Experimentally, SnO2 (P42/mnm) has an electron mass of 0.3 m_e (density-of-states). With PBEsol, we obtain for rutile tin dioxide (P4₂/mnm) a CBM effective mass of 0.17 m₀. With revTPSS, we obtain for antifluorite Rb2Se (Fm-3m) (-2.25% biaxial strain in the (001) plane, other dimensions held) a CBM effective mass of 0.33 m₀.